According to PBEsol, BaCaCdAs2 [Cmc21] (remark: doubtful) has a static k value of 20.

According to PBEsol, Pb3PO4F3 [P1] has a static k value of 16.